aluminum impurity at the CSL Σ5 (310)[001] symmetric tilt boundary in fcc iridium, substituting on the most compressed Ir site, one solute atom per 0.94 nm² by DFT (r2SCAN) (remark: this method missed its lab check) → energy change on moving the solute from a substitutional site in bulk Ir to the segregation site -0.08 eV